Computed values

## quartz (silicon(IV) oxide) (space group P3221), C_Si–Sn_Si, charge +1, spin 1/2, about C1 symmetry, nucleus: O with 2 Si at 1.60 to 1.62 Å, 2.56 Å from the atom with the most spin
HSE06 hybrid DFT results
smallest-magnitude principal value of the ¹⁷O hyperfine tensor: 7.77 MHz
¹⁷O A-tensor eigenvalue of intermediate magnitude: 7.81 MHz
¹⁷O HFC principal value Aii (greatest in magnitude): -22.3 MHz
core-polarization contribution to the ¹⁷O isotropic hyperfine coupling constant: 8.13 MHz

## monoclinic hafnium(IV) oxide (space group P21/c), Mn_Hf defect, charge -1, spin 2, about C1 symmetry, nucleus: O with 3 Hf at 2.06 to 2.11 Å, 2.72 Å from the atom with the most spin
HSE06 hybrid DFT results
smallest-magnitude principal value of the ¹⁷O hyperfine tensor: -1.12 MHz
¹⁷O A-tensor eigenvalue of intermediate magnitude: -1.17 MHz
¹⁷O HFC principal value Aii (greatest in magnitude): -4.20 MHz
core-polarization contribution to the ¹⁷O isotropic hyperfine coupling constant: 0.44 MHz